First-principles data

At the HSE06 level, TaPO5 [P4/nmm] shows a calculated width of the largest electronic gap close to EF of 5.534 eV and a calculated energy gap between occupied and unoccupied states of 5.534 eV.
At the PBEsol level, monoclinic intermetallic Rh6CoPt2 [C2/m] shows a ΔEf of 0.00 eV/atom.
At the BEEF-vdW level, the (100) facet of orthorhombic molybdenum manganese boride MoMn2B4 [Immm] (6.0 Å film) shows a WF of 5.12 eV.
According to r²SCAN+SOC, trigonal gadolinium aluminum silicide GdAl2Si2 [P-3m1] has a DOS within ~0.2 eV of EF of 0.325 states/eV per atom, a maximum atom-resolved spin moment of 6.812 μB and a maximum magnitude of the site-projected orbital moment of 0.003 μB.
At the MACE-MPA-0 (machine-learned potential) level, carbon substituting for selenium (3-fold site) in laitakarite (Bi4Se3) [R-3m] (1 in 12) (remark: doubtful: it includes the strain energy of another functional's geometry) shows a substitutional energy of 4.07 eV.
At the HSE06 level, the (10-10) facet of trigonal cesium hexachlorostannate (Cs2SnCl6) [P-3m1] (12.5 Å film) shows a mean nearest-neighbour (NN) spacing of 2.695 Å, a vertical distance between the film's topmost and bottommost nuclei of 10.32 Å and a minimum distance between any two atoms of 2.423 Å.
At the HSE06 level, the (101) facet of tetragonal intermetallic Ta5RhPt4 [P4/mmm] (11.1 Å film) shows a calculated E_gap of 0.00 eV.
According to vdW-DF3-opt1, a neutral vacancy on the nitrogen sublattice (site 2 of 2) in monoclinic yttrium scandium gallium nitride YSc2Ga3N6 [C2/m] (36-atom cell, from the pure elements) has a formation energy E_f of 3.47 eV.
According to MACE-MPA-0 (machine-learned potential), a neutral vacancy on the aluminum sublattice (14-fold site) in tetragonal intermetallic ScFe4Al8 [I4/mmm] (26-atom cell, from the pure elements) has a formation energy E_f of 2.05 eV.
At the PBEsol level, the (100) surface of TiTa2W2Mo4 [C2/m] (6.4 Å film) shows a DOS within ~0.2 eV of EF of 0.917 states/eV per atom.
According to HSE06, the (10-10) surface of Y3PtZn3Si2 [P-62m] (11.7 Å film) has a WF of 2.99 eV.
At the HSE06 level, RbK5P2 [P3m1] shows a calculated E_gap of 0.75 eV.